DFT results

Within PBEsol, VMoRh<sub>10</sub> (space group Imm2, No. 44) is found to have an energy of formation of -0.2 eV per atom.
Within MACE-MPA-0 (machine-learned potential), Lu<sub>2</sub>CN<sub>2</sub>O<sub>2</sub> (space group P6<sub>3</sub>/mmc, No. 194) is found to have an energy of formation of -2.4 eV per atom.
In<sub>2</sub>Cu<sub>2</sub>Sn<sub>3</sub> (space group I4/mmm, No. 139) was studied in MS1 (remark: doubtful: it includes the strain energy of another functional's geometry), where its energy of formation equals 0.1 eV per atom.
Within HSE06, LaIrCoSi<sub>2</sub> (space group I-4m2, No. 119) (remark: doubtful: it includes the strain energy of another functional's geometry) is found to have an energy of formation of -0.9 eV per atom.
Within PBEsol, V2MnPd9 (space group P4/mmm) is found to have an energy of formation of -0.3 eV per atom.
PdSn<sub>3</sub>Bi<sub>3</sub> (space group I4mm, No. 107) was studied in LDA (remark: doubtful: it includes the strain energy of another functional's geometry), where its energy of formation equals 0.0 eV per atom.
Within PET-MAD-S 1.6 (machine-learned potential), Ir4CuZnGa2 (space group P4/mmm) is found to have an energy of formation of -0.3 eV per atom.
H<sub>2</sub>Ca<sub>2</sub>O<sub>3</sub> (space group P-3m1, No. 164) was studied in MS-B86bl (remark: doubtful: it includes the strain energy of another functional's geometry), where its energy of formation equals -2.0 eV per atom.
As measured, NbSi2 (P6222) has a formation enthalpy of -138 kJ/mol (298 K). C11b niobium disilicide was studied in LDA, where its energy of formation equals -0.5 eV per atom.
CeAg3As2 (space group P-3m1) was studied in rMS-RPBEl, where its energy of formation equals -0.5 eV per atom.
La<sub>2</sub>Ni<sub>2</sub>SnSiC<sub>2</sub> (space group P4mm, No. 99) was studied in r²SCAN, where its energy of formation equals -0.4 eV per atom.
Ga<sub>2</sub>Al<sub>2</sub>NP<sub>3</sub> (space group Cm, No. 8) was studied in PET-OMat-S (machine-learned potential), where its energy of formation equals -0.5 eV per atom.
Measurements on MoB2 (P6/mmm) find a formation enthalpy of -96.2 kJ/mol (hexagonal, 298 K). α-molybdenum diboride (space group P6/mmm, No. 191) was studied in LDA, where its energy of formation equals -0.3 eV per atom.
Fe<sub>5</sub>S<sub>6</sub> (space group P-31c, No. 163) was studied in PBEsol, where its energy of formation equals -0.5 eV per atom.
Within LDA, Ni4Au3 (space group I4/mmm) (spins ferromagnetic) (remark: doubtful: it includes the strain energy of another functional's geometry) is found to have an energy of formation of 0.1 eV per atom.
Within optPBE-vdW, ScMnGe (space group P-62m) is found to have an energy of formation of -0.6 eV per atom.
Within vdW-DF-cx, PbSrBiSbO<sub>6</sub> (space group F-43m, No. 216) is found to have an energy of formation of -1.6 eV per atom.
Within LDA, Fe<sub>2</sub>CuPdTe<sub>8</sub> (space group C2/m, No. 12) (remark: doubtful: it includes the strain energy of another functional's geometry) is found to have an energy of formation of -0.2 eV per atom.
Within optPBE-vdW, PtNiCuAl (space group Pmmm, No. 47) is found to have an energy of formation of -0.6 eV per atom.
CrMn<sub>2</sub>Pt (space group Fm-3m, No. 225) was studied in PBEsol (remark: doubtful), where its energy of formation equals 0.0 eV per atom.
SnSi5CGe5 (space group P3m1) was studied in PBEsol, where its energy of formation equals 0.2 eV per atom.
Within MACE-MPA-0 (machine-learned potential), Hf4WIn3 (space group P4/mmm) is found to have an energy of formation of -0.1 eV per atom.
GdNi<sub>2</sub>P<sub>2</sub> (space group I4/mmm, No. 139) was studied in r²SCAN (remark: doubtful: it includes the strain energy of another functional's geometry), where its energy of formation equals -1.1 eV per atom.
Within SevenNet-0 (machine-learned potential), Ir<sub>4</sub>CoAl<sub>5</sub> (space group P4/mmm, No. 123) is found to have an energy of formation of -0.9 eV per atom.
NbRuCu<sub>4</sub> (space group F-43m, No. 216) was studied in r²SCAN, where its energy of formation equals 0.0 eV per atom.
Within GAM, beta-NaC<sub>2</sub>N<sub>3</sub> (remark: doubtful: it includes the strain energy of another functional's geometry) is found to have an energy of formation of -0.1 eV per atom.
Within r²SCAN, YNiIn<sub>5</sub> (space group P4/mmm, No. 123) is found to have an energy of formation of -0.4 eV per atom.
GeSiC (space group P-3m1, No. 164) was studied in rVV10 (remark: doubtful: it includes the strain energy of another functional's geometry), where its energy of formation equals 0.1 eV per atom.
In experiments on SnTe (NaCl structure (B1), Fm-3m), the formation enthalpy is -61.2 kJ/mol (298 K). Within SCAN, stannous telluride (space group I4/mmm, No. 139) (remark: doubtful: it includes the strain energy of another functional's geometry) is found to have an energy of formation of -0.2 eV per atom.
SnSi<sub>3</sub>CGe<sub>3</sub> (space group P3m1, No. 156) was studied in PET-OMAD-S (machine-learned potential), where its energy of formation equals 0.2 eV per atom.
Within r²SCAN, Pb2HfO4 (space group I4/mmm) is found to have an energy of formation of -2.3 eV per atom.
Within LDA, AsAl<sub>3</sub>N<sub>2</sub>P<sub>2</sub> (space group P3m1, No. 156) (remark: doubtful: it includes the strain energy of another functional's geometry) is found to have an energy of formation of -0.6 eV per atom.